Simulation summary

Formula & Symmetry & Method & Result \\
\hline
TaMnRuIr & F-43m & r2SCAN meta-GGA & states at Fermi level with spin-orbit coupling 0.12 per eV per atom; cohesive energy with spin-orbit coupling 6.37 eV/atom \\
PdFe$_{4}$V & F$\bar{4}$3m & r2SCAN meta-GGA & interband ε2 (3 eV) 17; interband ε2 (5 eV) 7.5 \\